Simulation summary

1. Zr5Cu3 [P4/mmm], +1.5% biaxial strain in the (001) plane: r2SCAN (001) out-of-plane strain -1.841 %
2. Y<sub>4</sub>RuNi<sub>3</sub> [No. 139], biaxially strained by +0.75% in the (001) plane: r2SCAN (001) out-of-plane strain -0.649 %
3. V<sub>2</sub>Sn [No. 139], biaxially strained by +4.5% in the (001) plane: r2SCAN (001) out-of-plane strain -4.194 %
4. ScU3Cu8Si8 [I4mm], +1.5% biaxial strain in the (001) plane: PBEsol (001) out-of-plane strain -1.894 %
5. HfRh<sub>4</sub>In<sub>2</sub>Si [No. 123], biaxially strained by -2% in the (001) plane: r2SCAN (001) out-of-plane strain 2.574 %
6. NbW<sub>8</sub> [No. 139], biaxially strained by -1.5% in the (001) plane: r2SCAN (001) out-of-plane strain 1.177 %
7. RuIrNi<sub>3</sub>Al<sub>5</sub> [No. 99], biaxially strained by +2% in the (001) plane: r2SCAN (001) out-of-plane strain -2.361 %
8. ScPt<sub>6</sub>Ag [No. 123], biaxially strained by +0.8% in the (001) plane: r2SCAN (001) out-of-plane strain -0.926 %
9. HgInGa<sub>4</sub>Se<sub>8</sub> [No. 111], biaxially strained by +0.5% in the (001) plane: r2SCAN (001) out-of-plane strain -0.643 %
10. ordered Hf<sub>0.5</sub>Ti<sub>0.5</sub>O<sub>2</sub> [No. 113], biaxially strained by -1.6% in the (001) plane: PBEsol (001) out-of-plane strain 1.071 %
11. D022 NbPd<sub>3</sub> [No. 139], biaxially strained by -2.4% in the (001) plane: r2SCAN (001) out-of-plane strain 2.608 %
12. Mg3Hg2Se5 [I-4m2], +1.5% biaxial strain in the (001) plane: HSE06 (001) out-of-plane strain -2.226 %
13. Sb3S3O2 [I4/mmm], -3% biaxial strain in the (001) plane: r2SCAN+D3(BJ) (001) out-of-plane strain 2.316 %
14. PuPt<sub>2</sub>Si<sub>2</sub> [No. 129], biaxially strained by +0.5% in the (001) plane: PBEsol (remark: not the ground state) (001) out-of-plane strain -0.586 %
15. Ni5GaSe2 [I4/mmm], -2% biaxial strain in the (001) plane: r2SCAN+rVV10 (001) out-of-plane strain 2.046 %
16. Pb4HgTe5 [I4/mmm], -2% biaxial strain in the (001) plane: r2SCAN (001) out-of-plane strain 1.228 %
17. Ba<sub>3</sub>CaAg<sub>4</sub>Se<sub>2</sub>Te<sub>2</sub>F<sub>4</sub> [No. 107], biaxially strained by +1.6% in the (001) plane: HSE06 (001) out-of-plane strain -2.139 %
18. RhSn<sub>2</sub> [No. 140], biaxially strained by +1% in the (001) plane: r2SCAN (001) out-of-plane strain -0.837 %
19. FeIrPt6 [I4/mmm, no. 139], under biaxial strain of -1% in the (001) plane: PBEsol (001) out-of-plane strain 1.125 %
20. MoRh<sub>6</sub>Sn [No. 123], biaxially strained by +1% in the (001) plane: r2SCAN (001) out-of-plane strain -0.984 %
21. Ir<sub>3</sub>Si [No. 140], biaxially strained by +4.5% in the (001) plane: r2SCAN (001) out-of-plane strain -4.139 %
22. CsK<sub>2</sub>RhO<sub>2</sub> [No. 139], biaxially strained by +2% in the (001) plane: HSE06 (001) out-of-plane strain -1.466 %
23. FePt<sub>6</sub>Ni [No. 123], biaxially strained by +4.5% in the (001) plane: PBEsol (001) out-of-plane strain -5.777 %
24. Cd<sub>6</sub>LaSc [No. 123], biaxially strained by -1.6% in the (001) plane: r2SCAN (001) out-of-plane strain 2.229 %